{"compound": "Al7 In1 N8", "space_group": "#8", "system": "interstitial boron atom, ordered alloy", "method": "HSE06", "remark": "a lower state may be missing; this method missed its lab check on levels", "zero-phonon line energy E_ZPL for capture of a hole by the defect with charge +2 [eV]": 2.29, "structural relaxation energy after a defect of charge +2 captures a hole [eV]": 1.20, "mean energy of the phonons coupled to hole capture by a centre of charge +2 [meV]": 88, "lower limit of the Huang-Rhys parameter for hole capture at q = +2": 13.7, "classical activation barrier to radiationless hole capture at a centre of charge +2 [eV]": 0.25, "peak emission energy Eem for hole capture at charge +2 (if radiative) [eV]": 1.09}
{"compound": "gaseous GaMe2", "system": "name: dimethylgallium", "method": "ωB97X-D3(BJ)", "distance from central Ga to ligand C [angstrom]": 1.995, "θ_C-Ga-C [degrees]": 118}
{"compound": "molybdenum disilicide", "space_group": "#139", "system": "germanium diffusing by the vacancy mechanism, substituting for Si, as a complex with a vacant Si site", "method": "optB86b-vdW on r2SCAN geometries", "remark": "not checked against measurements; activation energies built on it missed their lab check", "migration energy in the (001) plane [eV]": 0.65, "upper-bound activation energy for migration in three dimensions [eV]": 1.23, "maximum saddle-point energy of the dopant-moving jumps, with the lowest dopant–vacancy pair as zero [eV]": 0.42}
{"compound": "4H-silicon carbide", "space_group": "#186", "system": "cobalt substitutional on silicon, Si_h site, net magnetic moment 3 μB at q = 0 and 4 μB at q = -1, not the lowest-energy form but a metastable one at q = 0", "method": "HSE06", "remark": "the spin is unsure; such values missed their lab check", "reorganisation energy λ for q = 0, starting at the q = -1 equilibrium geometry [eV]": 0.27, "SHR in charge state 0, from the geometry of charge state -1": 4.0, "ħΩ (charge 0, 0/-1 configuration coordinate) [meV]": 56, "reorganisation energy λ for q = -1, starting at the q = 0 equilibrium geometry [eV]": 0.29, "SHR in charge state -1, from the geometry of charge state 0": 4.0, "ħΩ (charge -1, 0/-1 configuration coordinate) [meV]": 60}